| Compound | Symmetry | Theory | Result |
|---|---|---|---|
| monoclinic C₄H₁₂N₂O₁₀P₂V₂ | P2₁/c | r2SCAN+U+rVV10 shifted to the HSE06 gap | direct absorption edge (α = 1 μm⁻¹) 3.95 eV; calculated excess of the optical onset over the energy gap 0.01 eV; direct absorption edge (α = 10 μm⁻¹) 6.41 eV; α_direct at λ = 589 nm 0.00 per μm; ideal solar conversion efficiency of a 0.5 micron thick PV cell without phonon-assisted absorption 0.0 % |
| triclinic C₆H₁₈Mn₂O₁₆ | P1̄ | HSE | calculated energy band gap 4.93 eV |
| hexagonal La(HSO₄)₃ | P6₃ | r²SCAN | ⟨V_Bader⟩(La) 17.6 Å³; ⟨V_Bader⟩(H) 2.0 Å³; ⟨V_Bader⟩(S) 3.5 Å³; ⟨V_Bader⟩(O) 16.0 Å³ |
| CsNpBr6 | C2/c | r2SCAN+rVV10 | distance to the convex hull 26 meV/atom; atomisation energy per atom 3.39 eV atom⁻¹; D_calc 4.96 g/cc; SOC-corrected formation energy -1.578 eV atom⁻¹ |